{"formula": "InP", "sg": "F-43m", "case": "under uniaxial tension along [111], all other stress components relaxed", "xc": "r2SCAN", "transverse strain perpendicular to the loading direction and to [1-10] at 15% tensile strain [%]": -2.0, "transverse strain perpendicular to the loading direction and to [1-10] at 16.4% tensile strain [%]": -2.0, "transverse strain perpendicular to the loading direction and to [1-10] at 17.5% tensile strain [%]": -2.0, "transverse strain perpendicular to the loading direction and to [1-10] at 18.8% tensile strain [%]": -1.9, "transverse strain perpendicular to the loading direction and to [1-10] at 20% tensile strain [%]": -1.8}
{"formula": "SiC", "sg": "P63mc", "case": "4H polytype, [10-10] uniaxial compression, all other stress components zero", "xc": "r2SCAN", "lateral strain normal to both the load axis and [-12-10] at 19% axial compression [%]": -1.1, "lateral strain normal to both the load axis and [-12-10] at 20% axial compression [%]": -1.5}